{"compound": "Ni4TaW3O16", "space_group": "P2", "method": "r2SCAN", "remark": "the magnetic order is undecided", "largest atom-resolved magnetic moment [μ_B]": 1.49, "magnetization [T]": 0.32, "absolute DOS spin polarization at EF [%]": 74, "energy of the lowest non-ferromagnetic order relative to the ferromagnetic state [meV per magnetic atom]": 0.0}
{"compound": "YBeAlO4", "space_group": "Pnma", "method": "r2SCAN", "theoretical density [g/cm^3]": 4.29, "energy above the convex hull of competing phases [meV/atom]": 53, "E_coh [eV/atom]": 6.65}
{"compound": "Mg3ZnO4", "space_group": "Pm-3m", "method": "r2SCAN+U, scaled to measurement", "photoluminescence (PL) emission energy of divalent manganese from r2SCAN with a Hubbard U correction [eV]": 1.74}
{"compound": "Cd3(BO3)2", "space_group": "Pnnm", "method": "HSE06", "calculated smallest valence-to-conduction band separation at the same k-point [eV]": 3.22, "bandgap calculated with spin–orbit coupling (SOC) [eV]": 3.22, "theoretical density [g/cm^3]": 5.80, "energy above the convex hull of competing phases [meV/atom]": -13}
{"compound": "(201)-oriented AlTi3O8 surface", "space_group": "P-1", "system": "on: anion", "method": "r2SCAN+U", "anion-site hydrogen adsorption energy ΔE_ads [eV]": -3.00}
{"compound": "La2RhZn", "space_group": "P21/m", "method": "r2SCAN", "ΔHf [eV/atom]": -0.57}
{"compound": "(100)-oriented Zn2SiSe4 surface", "space_group": "I-4", "method": "r2SCAN+rVV10", "E_vac − E_VBM [eV]": 5.58}
{"compound": "HgZn3Te4", "space_group": "I-42m", "method": "r2SCAN+rVV10", "theoretical density [g/cm^3]": 6.36, "energy above the convex hull of competing phases [meV/atom]": 5, "E_coh [eV/atom]": 2.41}
{"compound": "LiInS2", "space_group": "Pna21", "method": "PBE0", "net magnetic moment μ [μB per atom]": 0.00}
{"compound": "CuMg(OH)4", "space_group": "P-1", "method": "r2SCAN+U+rVV10", "largest atom-resolved magnetic moment [μ_B]": 0.73, "magnetization [T]": 0.00, "energy of the lowest non-ferromagnetic order relative to the ferromagnetic state [meV per magnetic atom]": -3}
{"compound": "RbScO2", "space_group": "P212121", "method": "r2SCAN", "net magnetic moment μ [μB per atom]": 0.00}
{"compound": "Be3TeSe2", "space_group": "P3m1", "method": "r2SCAN+rVV10", "modulus of rigidity (G) [GPa]": 51, "elastic modulus (E) [GPa]": 124}